Calculated properties

Compound  Symmetry  Method  Result
Ni5Si3  C2/c  r2SCAN  mean Bader charge (Ni) -0.33 e; mean Bader charge (Si) 0.55 e
Cs2Zn5(HPO4)6·4H2O  P-1  r²SCAN+rVV10  calculated band gap 5.0 eV
S1 Se2 Tl4  Cmcm  r²SCAN+rVV10  resistivity times mean free path along worst axis 795 ×10⁻¹⁶ Ω m²
YAgGa3  I4mm  r2SCAN  formation energy -0.4 eV per atom